AM05 predicts that Re2RuB2 in P4/mbm has a density of states within about 0.4 eV of the Fermi level of 0.591 states/eV per atom.
TPSS gives Ti2HfCN2 in P-3m1 a density of states within about 0.4 eV of the Fermi level of 0.322 states/eV per atom.
PBEsol predicts that Hf_{V} in calcite-type vanadium borate (1 in 8) has a density of states within about 0.4 eV of the Fermi level of 0.395 states/eV per atom, a spin polarisation near the Fermi level of 100 %, a net spin moment of the cell of 15 μB and a largest spin moment on one atom of 2.051 μB.
RPBE gives Bi_{Ge} (site 1 of 2) in Ge2Sn3 in C2/m (1 in 12) a density of states within about 0.4 eV of the Fermi level of 0.203 states/eV per atom.
LDA gives Ti3C2Ge MAX phase a density of states within about 0.4 eV of the Fermi level of 0.302 states/eV per atom.
r2SCAN predicts that Cu_{Cr} in orthorhombic chromium monoboride (1 in 12) has a density of states within about 0.4 eV of the Fermi level of 0.598 states/eV per atom.
LDA predicts that Pt_{Au} in PdAu in R-3m (1 in 16) (remark: doubtful) has a density of states within about 0.4 eV of the Fermi level of 0.715 states/eV per atom.
r2SCAN predicts that GaNb4Se8 in F-43m (remark: doubtful) has a density of states within about 0.4 eV of the Fermi level of 0.449 states/eV per atom.
LDA gives ZrNbC2 in R-3m a density of states within about 0.4 eV of the Fermi level of 0.309 states/eV per atom.
r2SCAN+rVV10 predicts that Lu substituting for La in LaAl2Ge2 in P-3m1 (1 in 6) has a density of states within about 0.4 eV of the Fermi level of 0.333 states/eV per atom.
PBEsol predicts that a neutral O vacancy (next to 3 Ru) in TiRu3O8 in R-3 (24-atom cell) has a density of states within about 0.4 eV of the Fermi level of 0.732 states/eV per atom.
PBEsol gives a neutral Cu vacancy in NaCu2 in Fd-3m (48-atom cell) a density of states within about 0.4 eV of the Fermi level of 0.272 states/eV per atom.
LDA (VWN) gives NbW6 in Fmmm a density of states within about 0.4 eV of the Fermi level of 0.448 states/eV per atom.
PBE predicts that V_{Sb} (q = 0) in YLaSb2Te2 in P4mm (24-atom cell) (remark: doubtful) has a density of states within about 0.4 eV of the Fermi level of 0.277 states/eV per atom.
LDA gives S_{N} in zirconium nitride (ZrN) in P-3m1 (1 in 18) a density of states within about 0.4 eV of the Fermi level of 0.399 states/eV per atom.
AM05 predicts that La2PtZnGe2 in P-6m2 has a density of states within about 0.4 eV of the Fermi level of 0.625 states/eV per atom.